Computed values

Task: estimate the ωB97X-D3(BJ) result for the reactant complex of the gas-phase reaction C6H5NH2 + Si(O)(OSiH3)2 → Si(OH)(OSiH3)2(NHC6H5) (singlet; second reactant: a molecular model of a silanone, which is an Si=O; surface modeled: silica).
Answer: hydrogen–nitrogen distance for the bond that the reaction cleaves 1.02 angstrom, Mayer bond order of the reaction's scissile H–N bond 0.93, r(H–O) for the bond made in the reaction 2.85 angstrom, MBO(H–O) for the bond formed during the reaction 0.00, r(Si–N) for the bond made in the reaction 1.94 angstrom and MBO(Si–N) for the bond formed during the reaction 0.66

Q: What does r2SCAN+rVV10 give for a slab model of the tetragonal ZrO2 (001) surface (P42/nmc, free-standing, 4 cation layers) (hkl in the 3.6 × 3.6 × 5.2 Å cell setting, O → 2 F substitution at a coverage of 2 per 26 Å² on each surface) (remark: not checked against measurements; the film left that phase as it relaxed, and what it became depends on the search)?
A: The excess normal force per unit width per face along the 5.08 Å cell edge (positive in tension) is -0.78 N/m, the half the slab's total excess 2D stress perpendicular to the 5.08 Å lattice vector (tensile positive) is -5.93 N/m and the absolute off-diagonal in-plane component of the excess stress tensor per face, with one axis along the 5.08 Å cell edge is 0.01 N/m.

Q: What does HSE06 on r2SCAN geometries give for a Zn atom (bonded to 4 O; 3.73 Å from the defect) at an O vacancy holding two H (charge +2; as one H on metal and a hydroxyl; the missing O was bonded to 3 In and 1 Zn; nearest metals In at 2.0 Å, In at 2.5 Å, In at 2.6 Å, Zn at 2.6 Å and In at 3.6 Å) in amorphous oxide with a metal composition of In:Ga:Zn = 5:1:3 (remark: such values missed their lab check; a learned potential made the glass; the sign means little, as η is near 1)?
A: The ⁶⁷Zn quadrupole coupling C_Q (eQV_zz/h) is -25.0 MHz.

Q: What does transition-state theory with Eckart tunneling on PW6B95-D3(BJ)//ωB97X-D3(BJ) give for the gas-phase reaction MoOCl4 + Si(OH)(OSiH3)3 → MoO(OSi(OSiH3)3)Cl3 + HCl (second reactant: a molecular model of a lone silanol; surface modeled: silica) (remark: not checked against measurements)?
A: The log10 k_HPL at 100 °C (k in cm³/molecule/s) is -17.3, the log10 k_HPL at 200 °C (k in cm³/molecule/s) is -17.2, the log10 k_HPL at 300 °C (k in cm³/molecule/s) is -17.1 and the log10 k_HPL at 400 °C (k in cm³/molecule/s) is -17.0.

Q: What does LC-ωPBE-D3(BJ)/SMD//B3LYP-D4 with no outer waters give for [Hf(OH)4(H2O)2](aq) (distorted Oh, singlet) → [Hf(OH)4(H2O)](aq) (TBP, singlet) (balancing H2O in the liquid state) (remark: not checked against measurements)?
A: The standard Gibbs energy difference (products − reactants) at 25 °C is 7.1 kJ mol⁻¹.

Task: estimate the binary-encounter-Bethe (BEB) theory on Hartree-Fock orbitals with an ωB97M-V threshold result for gaseous AuCl3 (name: gold trichloride) (remark: not checked against measurements; Hartree-Fock's electronic state may differ from DFT's).
Answer: electron collisional ionisation rate coefficient in a Maxwellian plasma with kT_e = 2 eV 2.1e-16 m³/s, electron collisional ionisation rate coefficient in a Maxwellian plasma with kT_e = 3 eV 2.1e-15 m³/s, electron collisional ionisation rate coefficient in a Maxwellian plasma with kT_e = 5 eV 1.6e-14 m³/s and electron collisional ionisation rate coefficient in a Maxwellian plasma with kT_e = 10 eV 9e-14 m³/s

Task: estimate the detailed balance with unit sticking on rev-vdW-DF2 result for the CH2CHC(O)CHCHCCH adsorbate on Mo(110) (remark: this method missed its lab check on binding energies).
Answer: log10 k_des (s⁻¹) at 200 °C -56.4, log10 k_des (s⁻¹) at 300 °C -42.7 and log10 k_des (s⁻¹) at 400 °C -33.2

Q: What does r2SCAN + SOC give for orthorhombic Ga2NiY in Cmcm, no. 63 (r2SCAN-relaxed structure, a < c < b)?
A: The product of bulk resistivity and electron mean free path for current along a, with constant mean free path is 11.8 ×10⁻¹⁶ Ω m², the product of bulk resistivity and electron mean free path for current along b, with constant mean free path is 21.6 ×10⁻¹⁶ Ω m², the ρλ along the c axis at constant λ is 25.8 ×10⁻¹⁶ Ω m² and the ρ×λ figure of merit (constant mean free path, from the isotropic average of the conductivity tensor) is 17.7 ×10⁻¹⁶ Ω m².

Task: estimate the RPBE result for a Ga dangling bond (backed by two As and one O) near the interface of Al2O3 on cation-terminated In0.5Ga0.5As(001) (0.5 Å into the In0.5Ga0.5As from interface 1, the upper cation-terminated (001) face of In0.5Ga0.5As against Al2O3, total charge 0, reaction: Ga• + H2 → Ga-H + H) (remark: one path at one site in one model; the released atom ends up bonded, not free; not checked against measurements).
Answer: barrier for the forward reaction 0.92 eV

Task: estimate the r2SCAN+rVV10 result for MoCl5 adsorbed on a full inhibitor layer of pivalic acid (bound by tBuCOOH → C5H9O2* + ½ H2; 3.9 per nm²), less one molecule per cell, on clean (100)-oriented TiN surface (A = 1.78 nm² per cell) (remark: the adsorbed precursor is ionized, so this holds only at about one per cell).
Answer: d(Cl_mol···H_inh), shortest 2.71 angstrom, precursor Mo height above the top non-hydrogen atom of the undisturbed layer 2.9 angstrom and sum of the Bader net atomic charges over the adsorbed molecule -0.77 e

Q: What does r2SCAN+rVV10 give for Si(100)-(2×1) passivated with one Cl per dimer atom, in which 1.7 Cl/nm² have been swapped for F (surface area of 1.18 nm² per cell) (remark: from a provisional projection)?
A: The ⟨ICOHP⟩ of intact Si–Si back bonds, before modification, surface Si sites taking up 1 added F is -5.29 eV and the final-state average ICOHP of the unbroken back bonds to Si of surface Si atoms having 1 added F neighbors is -5.44 eV.

Q: What does transition-state theory on ωB97M-V//PBE0-D3(BJ) give for the gas-phase reaction TiCp(OMe)3 + NH3 → Ti(NH2)(OMe)3 + CpH (remark: not checked against measurements; the barrier from the reactants' complex may be much higher)?
A: The log10 of the effective first-order rate constant in s⁻¹ for 100 Pa of coreactant at 200 °C is -11.1, the log10 of the effective first-order rate constant in s⁻¹ for 100 Pa of coreactant at 300 °C is -8.7 and the log10 of the effective first-order rate constant in s⁻¹ for 100 Pa of coreactant at 400 °C is -7.0.